Computed values

monoclinic cobalt monogermanide (space group C2/m, No. 12); TASK (remark: not checked against measurements); Fermi surface area (both spin channels included): 25.6 Å⁻²; average Fermi velocity: 4.97 ×10⁵ m/s; N(EF): 0.471 states/(eV atom)
YPt2Si2 (space group I4/mmm); PBEsol (remark: not checked against measurements; the lattice has imaginary phonons at 295 K in one or more functionals); Fermi surface area (both spin channels included): 27.7 Å⁻²; average Fermi velocity: 5.74 ×10⁵ m/s; N(EF): 0.564 states/(eV atom)